Simulation summary

Calculations on BaIrNiCu intermetallic in R3m, #160 with r²SCAN (remark: without LO-TO splitting) yield a highest phonon wavenumber at q = 0 (without LO–TO splitting) of 239 1/cm.
With PBEsol, we obtain for Nb5Ag in Cmmm (remark: without LO-TO splitting) a highest phonon wavenumber at q = 0 (without LO–TO splitting) of 230 1/cm.